Calculated properties

polar Pca2_1 ZrO2(001) slab between two IrAl(110) electrodes held at the same potential, 8 cation planes thick, CsCl-type IrAl strained to fit the film, abrupt single-domain model, polarization counted from cubic fluorite, polarized from bottom to top, with one O moved from the film's outermost layer into the electrode at the bottom interface, one per 80 Å², neutral cell
functional: r2SCAN+rVV10
remark: not checked against measurements; an electrode reconstructed
d(vacancy–nearest Zr) after relaxation: 2.19 Å
d(vacancy–nearest O) after relaxation: 2.22 Å
d(vacancy–nearest Ir) after relaxation: 2.01 Å
d(vacancy–nearest Al) after relaxation: 1.74 Å
distance from the moved O to the nearest O (after relaxation): 2.85 Å
optimized distance between the moved O and the nearest Ir atom: 2.02 Å

gas-phase proton-transfer reaction Ta(CH3)3(NH2)Cl + NH3 → Ta(CH3)3(NH2)2 + HCl
functional: transition-state theory with Eckart tunneling on PBE0-D3(BJ)//ωB97X-D3(BJ)
remark: the same calculation in ωB97M-V missed its lab check on rates; a lower saddle may exist
log10 of the high-pressure-limit rate constant (cm³ molecule⁻¹ s⁻¹) at 100 °C: -23.2
log10 of the high-pressure-limit rate constant (cm³ molecule⁻¹ s⁻¹) at 200 °C: -20.6
log10 of the high-pressure-limit rate constant (cm³ molecule⁻¹ s⁻¹) at 300 °C: -19.1
log10 of the high-pressure-limit rate constant (cm³ molecule⁻¹ s⁻¹) at 400 °C: -18.2

Rh (Fm-3m), C-F pair (interstitial C and F off-centre on a vacant Rh site), 108-site supercell, 4.62 Å apart, sharing no host neighbours, C beside 6 Rh, F beside 3 Rh
functional: r2SCAN
relaxation volume change ΔV_rel on pairing: -0.5 Å3
maximum host-atom displacement: 0.17 Å
C Bader charge: -0.55 e
nearest C–Rh separation: 2.00 Å
F Bader charge: -0.69 e
nearest F–Rh separation: 2.31 Å

initially bare InP(110), after adsorbing 4.1 O per nm², removal of one surface atom as In(g), 1.47 nm² cell
functional: RPBE//r2SCAN+rVV10
remark: not checked against measurements; a rebuilt layer, which a real surface needn't reach; an upper bound
lowest removal energy found among the sites, with any ligands supplied by the surface: 2.58 eV

gas-phase silylation WH2Cp2 + SiHCl3 → WH(SiCl3)Cp2 + H2
functional: r2SCAN-D4//ωB97X-D3(BJ)
remark: not checked against measurements
H(TS) − H(separated reactants) at 298 K on the singlet (S = 0) surface: 149.4 kJ mol⁻¹

reaction HfCl4(g) + 3/2 Si2H6(g) → HfSi(s) + 2 SiCl2(g) + 9/2 H2(g)
functional: r2SCAN+rVV10//rev-vdW-DF2
remark: this method missed its lab check, putting depositions too far uphill
reaction energy without zero-point or thermal corrections: 3.89 eV
reaction free energy at 200 °C with each gas at 1 bar: 1.45 eV
reaction free energy at 300 °C with each gas at 1 bar: 0.99 eV
reaction free energy at 400 °C with each gas at 1 bar: 0.53 eV

adsorbate-free Ni (111) facet, N atom (in NH2; bonded to 2 H, and to 2 Ni of the surface; one of 2 alike) of the adsorbed product of the step N2H4 → NH2* + NH2* (N2H4 dissociates at its N-N bond), areal coverage of 1.20 per square nanometer
functional: PBEsol ΔSCF on r2SCAN+rVV10 geometries
remark: not checked against measurements; the product may have lower forms
work-function-corrected N 1s BE shift (adsorbate-free surface Φ added) relative to N bonded to 2 H and N in gas-phase N2H4: -2.73 eV

Ge-I, Cr on a lattice site, at the measured lattice, charge -1, spin 3/2, about C3v symmetry, nucleus: Ge with 4 Ge at 2.42 to 2.45 Å, 4.12 Å from the atom with the most spin, mean of 3 alike
functional: DD-PBE0 on HSE06 geometries
remark: may be spin-contaminated; sensitive to the k-mesh; rough, as it's sensitive to the k-mesh; the isotropic part lacks core polarization
isotropic ⁷³Ge hyperfine constant: -9.20 MHz
uniaxial part (A∥ − A_iso)/2 of the Ge-73 hyperfine tensor: -0.18 MHz

Al (Fm-3m), randomly placed Sn atoms on Al sites, 25.0 per 100 lattice sites
functional: PBEsol
remark: the lattice partly rebuilt itself on relaxing; a cell changed shape, which a film might not allow
density: 4.24 g/cm3
volume change relative to the perfect crystal with the same number of lattice sites (uncertainty at least 0.5 percentage points): 20.6 %

solid Dy(C9H19O4Si2)3(py) (C9H19O4Si2 has SMILES C[Si](C)(C)OC(=O)C=C([O-])O[Si](C)(C)C), molecular crystal, space group C2/c, 4 formula units per primitive cell
functional: r2SCAN-D4//rev-vdW-DF2
remark: the same calculation in rev-vdW-DF2 missed its lab check on differences between like compounds; the crystal wasn't fully relaxed
sublimation energy excluding zero-point and thermal contributions: 186.1 kJ mol⁻¹
Δ_subH at 298 K (approximated by static Δ_subE − 2RT): 181.2 kJ mol⁻¹
static sublimation energy (D4 dispersion term only): 133.2 kJ mol⁻¹

O_i in a-In-Ga-Zn-O (In:Ga:Zn = 1:3:6), mean across sites
functional: DD-PBE0
remark: a learned potential made the glass; not checked against measurements; it may sooner change its charge at most sites; a lower hop is often missed
lowest single-hop barrier (charge 0, the O-O bond passes to another pair of O): 1.54 eV

one Cs adatom on free-standing monolayer h-BN with a four-atom hole (one N and its three neighbours) whose 6 rim atoms each carry one H
functional: rev-vdW-DF2 on r2SCAN+rVV10 geometries
remark: the same calculation in r2SCAN+rVV10 missed its lab check
Eb at the lowest-energy site, relative to the free atom (positive = bound): 0.38 eV
energy of the transition state for crossing the sheet, with the free atom as zero: 2.18 eV
most favourable site energy, adatom on the perfect sheet taken as zero: -0.08 eV
energy at the through-sheet saddle point with respect to an adatom on the defect-free sheet: 2.48 eV

Si dangling bond (backed by three N) with added Cl near the interface of SiO2 on Si3N4 (model 2), depth in a-Si3N4 = 2.3 Å, relative to interface 1
functional: HISS
remark: one site in one model; shallow levels aren't counted; a lower structure may be missing
stable charge q between the valence and conduction band edges of a-Si3N4: 0.00 e

polar orthorhombic (Pca21) ZrO2 with Sr on 6.25% of the cation sites and W on 6.25% of the cation sites, stress-free, one quasi-random Zr28Sr2W2O64 cell, uniform polarization reversal through the tetragonal structure
functional: PBEsol
remark: the same calculation in r2SCAN+rVV10 missed its lab check; probably an upper bound; real films switch at far lower fields
ideal coercive field from the steepest point of the switching energy profile, forward: 5.0 MV/cm
intrinsic coercive field from the maximum slope of the switching path, backward: 5.9 MV/cm

an O vacancy near the interface of SiO2 on the polar faces of 4H-SiC, 3.5 Å into the amorphous SiO2 from interface 1, the Si face, (0001), of 4H-SiC against SiO2, total charge 0, reaction: Si-Si + a free H atom → Si• + H-Si, or a bridge of H
functional: r2SCAN
remark: one path at one site in one model; not checked against measurements
TS energy vs. the neutral site alone plus a free H atom: 0.24 eV

the reaction SiBr3N(CH3)2* → N(CH3)2* + SiBr3* on Mo/Si-terminated tetragonal MoSi2(110)
functional: optB88-vdW//rev-vdW-DF2
remark: not checked against measurements; an adsorbate has partly split
ΔE of reaction with adsorbates at infinite separation: -0.11 eV

an O vacancy near the interface of orthorhombic HfO2(100) on amorphous SiO2, 1.9 Å into the amorphous SiO2 from interface 1, at a site bonded to 2 Si
functional: TASK
remark: one site in one model; the defect moves or rebonds away from this site; not converged with the cell's size; the same calculation in HSE06 missed its lab check
(+2/0) charge transition level above the VBM of orthorhombic HfO2: 1.92 eV

interstitial H in amorphous In-Ga-Zn oxide (In:Ga:Zn = 3:1:2), 168-atom sample no. 5, Fermi level at the conduction band minimum, against ½H2
functional: HISS
remark: a learned potential made the glass; not checked against measurements
lowest defect formation energy over all sites, charge state +1: -0.83 eV

Ru2Al3 (No. 139), self-supporting film (orientation (101), thickness 0.66 nm), 11 atomic planes thick, aluminum outermost on each side, initially 0.58 Å from the aluminum plane beneath, conduction along [1-1-1] at 300 K
functional: PBEsol + non-self-consistent spin-orbit coupling on rescaled r2SCAN geometries
remark: not checked against measurements
width-normalised ballistic conductance for a chemical potential shift of -0.2 eV: 3.71 G₀/nm
width-normalised ballistic conductance for a chemical potential shift of -0.1 eV: 3.48 G₀/nm
width-normalised ballistic conductance for a chemical potential shift of +0.1 eV: 2.98 G₀/nm
width-normalised ballistic conductance for a chemical potential shift of +0.2 eV: 2.66 G₀/nm

near-interface hydrogen interstitial in a-HfO2/ML-WSe2, 0.3 Å into the monolayer WSe2 from interface 1, bonded to 1 O at charge +1, bonded to 1 Hf at charge -1, Fermi level at the VBM of monolayer WSe2, against H2 molecules
functional: r2SCAN+rVV10
remark: one site in one model; not checked against measurements
formation energy (q = +1): -1.07 eV
formation energy (q = -1): 1.57 eV

amorphous HfO2 on amorphous In2O3, O atom (bonded to 1 H at 1.05 Å, 2 Hf at 2.15 Å and 1 In at 2.26 Å; bonded to the added H; 1.7 Å into the amorphous HfO2 from the interface) at Al on In's site with added H (charge +1; 1.0 Å into the amorphous HfO2 from the interface) in a stack
functional: HSE06 ΔSCF
remark: atoms' shifts narrowly missed their lab check; one small model of the interface; includes this model's interface dipole
O 1s chemical shift from the average binding energy in the bulk-like region of the amorphous In2O3 in the absence of the defect: 1.17 eV

amorphous In-Ga oxide (In:Ga = 1:5), Ga atom (neighbours O at 1.83, 1.83 and 1.88 Å; H at 1.52 Å; nearest metal Ga at 2.78 Å; 1.52 Å from the defect) at interstitial H (charge -1; as H on metal; nearest metals Ga at 1.5 Å, In at 2.3 Å, Ga at 2.3 Å, Ga at 3.5 Å and Ga at 3.5 Å)
functional: r2SCAN
remark: not checked against measurements; a learned potential made the glass; usually not the lowest form at this charge; includes a lasting rearrangement of the glass; without the cell's charged background, about 0.2 eV higher per unit of positive charge; with the core hole its sign may differ
Ga 1s binding energy shift in the initial-state approximation, relative to the Ga mean in the pristine film: 0.20 eV
initial-state ΔBE(Ga 1s) vs. the same atom without the defect: 0.12 eV

pristine (2×2) adatom–rest-atom Si(111) slab after HCl adsorption at 0.7 per nm², in-plane supercell area: 1.53 nm2
functional: r2SCAN+rVV10
remark: a rebuilt layer, which a real surface needn't reach; from a provisional projection
avg. ICOHP (Si–Si back bonds, intact), before modification, surface Si binding 1 added Cl: -5.01 eV
bond-averaged ICOHP for intact back bonds from surface Si with 1 added Cl to neighboring Si, after modification: -5.42 eV

the reaction CH3OH* → CH3O* + H* on Mo(321) precovered with 2.7 CH2CHCH2 per nm², 1.11 nm² cell
functional: RPBE//rev-vdW-DF2
remark: not checked against measurements; the layer rearranges into a higher form than its reference, and a lower one may exist
ΔE of reaction with adsorbates at infinite separation: -1.49 eV